| compound | symmetry | case | functional | lowest q = 0 optical phonon frequency ν_opt (minus sign if imaginary) [cm^-1] |
|---|---|---|---|---|
| La2InGa3Al4 | Amm2 | +1.6% uniaxial strain along [001], other dimensions held | SevenNet-l3i5 (machine-learned potential) | 39.73 |